DFT results

Within r2SCAN (VASP), O on Si's site at the I3 (T2) stacking fault on (0001) in Si (P63/mmc) (charge 0) is found to have an oxygen Bader net charge at the nearest site to the fault plane of -1.7 e, a minimum O–Si separation for the site nearest the fault plane of 1.692 Å, an off-center displacement of O at the site closest to the fault plane of 1.07 Å, a Bader charge on O in the bulk-like region far from the fault of -1.7 e, a distance from O to its nearest Si neighbor in the bulk-like region far from the fault of 1.691 Å and an off-center displacement of O far from the fault of 1.00 Å. The band of the bend of OH bonded to two Al (mixed with the Al-O stretch of OH bonded to two Al; the 3rd highest in wavenumber of 3 such; one mode per cell) at the reacting site after the step Ru(chd)(CO)3 → Ru(chd)(CO)2* + CO (chd = 1,3-cyclohexadiene) on hydroxylated α-Al2O3(0001), with 15.3 bridging OH per nm² (1.4 nm² cell) was studied in r2SCAN+rVV10 (remark: such values missed their lab check in r2SCAN+rVV10; the product may have lower forms; less sure, as it couples to atoms that were held), where its harmonic vibrational frequency equals 662 cm⁻¹. Within DD-RSH-CAM, the B_Sr defect in orthorhombic strontium bismuth tantalate (#36) (remark: this method missed its lab check) is found to have a highest stable charge state of 1 e and a lowest stable charge state of 0.00 e. Vacancy-assisted Ir migration in zirconium disilicide (#63) (substitutional on the Zr site, bound to V_Zr, lattice parameters c < a < b) was studied in r²SCAN (remark: not checked against measurements; an upper bound; activation energies built on it missed their lab check), where its activation energy for migration in the [100] direction equals 3.81 eV, its in-plane (010) migration barrier, upper bound equals 4.08 eV and its energy of the highest solute–vacancy exchange transition state above the lowest-energy solute–vacancy pair equals 2.21 eV.